Calculated properties

Within SCAN, the point defect V_Pt× (site 3 of 4) in tetragonal Ge1 Pt9 Ti2 (space group P4/mmm) (supercell size: 24 atoms, reference: pure elements) (remark: doubtful: it includes the strain energy of another functional's geometry) is found to have a formation energy of 1.99 eV.
Within HSE06, a neutral S-on-Ge antisite in GeSH2 (space group Cm) (36-atom cell, from the pure elements) (remark: doubtful: it includes the strain energy of another functional's geometry) is found to have a formation energy of 2.48 eV.
Within PBEsol, the point defect Sb_Bi× in tetragonal Bi2 Ca4 Sb1 (space group I4̄2d) (supercell size: 28 atoms, reference: pure elements) is found to have a formation energy of -0.30 eV.
The point defect V_Ge× (site 3 of 3) in orthorhombic Ge5 Sn3 (space group Pmm2) (Sn-rich environment, 32 atoms per supercell) was studied in r2SCAN, where its formation energy equals 1.42 eV.
Within PET-OMat-S (machine-learned potential), the point defect Hᵢ× in orthorhombic Al8 As1 P6 Sb1 (space group Amm2) (supercell size: 32 atoms, reference: pure elements) is found to have a formation energy of 1.27 eV.
The point defect V_Sc× in cubic Al2 C1 O1 Sc6 (space group Fm3̄m) (supercell size: 30 atoms, reference: pure elements) was studied in HSE06 (remark: doubtful: it includes the strain energy of another functional's geometry), where its formation energy equals 2.54 eV.
A neutral Bi vacancy in La2BiO2 (space group I4/mmm) (25-atom cell, from the pure elements) was studied in r2SCAN, where its formation energy equals 1.34 eV.
Within rev-vdW-DF2, the point defect V_Sn× (site 1 of 2) in monoclinic Mg3 O6 Sn2 Zn1 (space group Pm) (supercell size: 24 atoms, reference: pure elements) (remark: doubtful: it includes the strain energy of another functional's geometry) is found to have a formation energy of 1.93 eV.